Simulation summary

We ran HSE06+SOC on monoclinic SnHgCu2SeS3 in Cm, #8 and found that its intrinsic conductivity per unit relaxation time (σ/τ) at T = 600 K is 0.011 ×10¹⁸ per Ω m s and its intrinsic conductivity per unit relaxation time (σ/τ) at T = 900 K is 0.15 ×10¹⁸ per Ω m s. We ran r2SCAN+SOC on half-Heusler MgCuBi in F$\bar{4}$3m, no. 216 (remark: The undoped crystal's own electrons and holes change the coefficient by 10 μV/K or more up to 10²¹ per cm³ at 300 K, up to 10²¹ at 600 K and up to 10²¹ at 900 K, and the second set's often at heavier doping and lower temperature too. Those values, of which some even have their sign reversed, hang on the overlap, and on giving electrons and holes the same relaxation time. r2SCAN can close a real gap. HSE06 gives these bands no gap) and found that its intrinsic conductivity per unit relaxation time (σ/τ) at T = 300 K is 180 ×10¹⁸ per Ω m s, its intrinsic conductivity per unit relaxation time (σ/τ) at T = 600 K is 180 ×10¹⁸ per Ω m s and its intrinsic conductivity per unit relaxation time (σ/τ) at T = 900 K is 190 ×10¹⁸ per Ω m s.